First-principles data

- Zr₆Sn₂C in #225: r2SCAN meta-GGA shear modulus 35.0 GPa, Young's modulus (Y) 95.8 GPa, Poisson's ratio σ 0.37, density ρ 7.17 g/cm³, bulk modulus under hydrostatic loading 123 GPa, A^U 5.8